DFT results

The Te<sub>As</sub> defect (site 1 of 4) in Ga<sub>8</sub>As<sub>5</sub>Sb<sub>3</sub> in Pmm2 (1 in 10) was studied in r2SCAN+SOC (remark: doubtful: it includes the strain energy of another functional's geometry), where its substitution energy E<sub>sub</sub> equals 0.82 eV.
Within r2SCAN+D3(BJ), a two-dimensional crystal of Hf<sub>2</sub>ZrNbS<sub>8</sub> in Pm (2 layers) is found to have a cleaving energy of 0.39 J/m2.
YPd<sub>3</sub>Au<sub>4</sub>(100) surface in Immm (4.0 Å film) was studied in r2SCAN+SOC (remark: doubtful: it includes the strain energy of another functional's geometry), where its γ<sub>surf</sub> equals 1.38 J/m2.
The Sn<sub>Ga</sub> defect (11-fold site) in YZnGa<sub>5</sub> in P4/mmm (1 in 20) was studied in optPBE-vdW (remark: doubtful: it includes the strain energy of another functional's geometry), where its substitution energy E<sub>sub</sub> equals 0.37 eV.